Calculated properties

Formula & Symmetry & Method & HSE06 electronic dielectric constant & experimental value \\
\hline
EuSO$_{4}$ & I4$_{1}$/a, #88 & HSE06, on the structure from r2SCAN & 2.93 & - \\
cubic GaP & - & HSE06, on the structure from r2SCAN & 8.88 & electronic permittivity 9.1 (300 K) \\
Rb$_{2}$CoF$_{6}$ & Fm$\bar{3}$m, #225 & HSE06, on the structure from r2SCAN+U & 2.19 & - \\
ZnBe$_{2}$N$_{2}$ & Amm2, #38 & HSE06, on the structure from HSE06 & 4.78 & - \\